isolated neutral Ne–Fe atom pair, lowest state found, referenced to the free atoms / scalar-relativistic CCSD(T) (remark: not checked against measurements) / interaction energy at a separation of 0.45 Å: 720.0 eV / interaction energy at a separation of 0.5 Å: 514.9 eV / interaction energy at a separation of 0.6 Å: 283.6 eV / interaction energy at a separation of 0.7 Å: 170.9 eV / interaction energy at a separation of 0.8 Å: 108.9 eV / interaction energy at a separation of 0.9 Å: 70.18 eV
isolated neutral Ir–Tl atom pair, lowest state found, referenced to the free atoms / scalar-relativistic LDA (remark: not checked against measurements; lacks spin-orbit coupling, which matters here) / interaction energy at a separation of 1.2 Å: 145.1 eV / interaction energy at a separation of 1.3 Å: 92.79 eV / interaction energy at a separation of 1.4 Å: 58.88 eV / interaction energy at a separation of 1.5 Å: 36.81 eV / interaction energy at a separation of 1.6 Å: 22.43 eV / interaction energy at a separation of 1.8 Å: 7.073 eV
an isolated pair of neutral Ne and Rh atoms, lowest electronic state found, relative to the separate atoms / scalar-relativistic MP2 (remark: not checked against measurements) / interaction energy at a separation of 0.25 Å: 5202.3 eV / interaction energy at a separation of 0.3 Å: 3386.4 eV / interaction energy at a separation of 0.35 Å: 2322.5 eV / interaction energy at a separation of 0.4 Å: 1662.9 eV / interaction energy at a separation of 0.45 Å: 1218.2 eV / interaction energy at a separation of 0.5 Å: 891.1 eV
isolated neutral Cr–Sr atom pair, lowest state found, referenced to the free atoms / scalar-relativistic r2SCAN (remark: not checked against measurements) / interaction energy at a separation of 2 Å: 2.431 eV / interaction energy at a separation of 2.2 Å: 1.428 eV / interaction energy at a separation of 2.4 Å: 0.598 eV / interaction energy at a separation of 2.6 Å: 0.030 eV / interaction energy at a separation of 2.8 Å: -0.309 eV
isolated neutral Ga–Pb atom pair, lowest state found, referenced to the free atoms / scalar-relativistic CCSD(T) (remark: not checked against measurements; lacks spin-orbit coupling, which matters here) / interaction energy at a separation of 1.1 Å: 134.3 eV / interaction energy at a separation of 1.2 Å: 84.70 eV / interaction energy at a separation of 1.3 Å: 53.98 eV / interaction energy at a separation of 1.4 Å: 34.59 eV / interaction energy at a separation of 1.5 Å: 22.14 eV / interaction energy at a separation of 1.6 Å: 14.04 eV
isolated neutral V–Nb atom pair, lowest state found, referenced to the free atoms / scalar-relativistic MP2 (remark: not checked against measurements; less sure, as one determinant describes the pair poorly) / interaction energy at a separation of 0.7 Å: 522.0 eV
isolated neutral Mn–Sn atom pair, lowest state found, referenced to the free atoms / scalar-relativistic PBE0 (remark: not checked against measurements) / interaction energy at a separation of 1.3 Å: 45.87 eV / interaction energy at a separation of 1.4 Å: 30.25 eV / interaction energy at a separation of 1.5 Å: 19.71 eV / interaction energy at a separation of 1.6 Å: 12.77 eV / interaction energy at a separation of 1.8 Å: 4.771 eV / interaction energy at a separation of 2 Å: 1.005 eV
isolated neutral Ti–Cs atom pair, lowest state found, referenced to the free atoms / scalar-relativistic LDA (remark: not checked against measurements) / interaction energy at a separation of 0.7 Å: 636.1 eV / interaction energy at a separation of 0.8 Å: 403.4 eV / interaction energy at a separation of 0.9 Å: 267.3 eV / interaction energy at a separation of 1 Å: 178.6 eV / interaction energy at a separation of 1.1 Å: 118.2 eV / interaction energy at a separation of 1.2 Å: 79.60 eV
isolated neutral Ne–Au atom pair, lowest state found, referenced to the free atoms / scalar-relativistic LDA (remark: not checked against measurements) / interaction energy at a separation of 1.2 Å: 36.09 eV / interaction energy at a separation of 1.3 Å: 22.53 eV / interaction energy at a separation of 1.4 Å: 14.07 eV / interaction energy at a separation of 1.5 Å: 8.809 eV / interaction energy at a separation of 1.6 Å: 5.544 eV / interaction energy at a separation of 1.8 Å: 2.239 eV
isolated neutral Cl–Zn atom pair, lowest state found, referenced to the free atoms / scalar-relativistic Hartree-Fock (remark: not checked against measurements) / interaction energy at a separation of 1.8 Å: -0.386 eV / interaction energy at a separation of 2 Å: -1.676 eV
isolated neutral Kr–Ru atom pair, lowest state found, referenced to the free atoms / scalar-relativistic MP2 (remark: not checked against measurements) / interaction energy at a separation of 1 Å: 188.5 eV / interaction energy at a separation of 1.1 Å: 119.4 eV / interaction energy at a separation of 1.2 Å: 76.05 eV / interaction energy at a separation of 1.3 Å: 49.09 eV / interaction energy at a separation of 1.4 Å: 31.98 eV / interaction energy at a separation of 1.5 Å: 20.94 eV
isolated neutral Rb–Tc atom pair, lowest state found, referenced to the free atoms / scalar-relativistic MP2 (remark: not checked against measurements) / interaction energy at a separation of 1.6 Å: 14.38 eV / interaction energy at a separation of 1.8 Å: 6.067 eV / interaction energy at a separation of 2 Å: 2.818 eV / interaction energy at a separation of 2.2 Å: 1.507 eV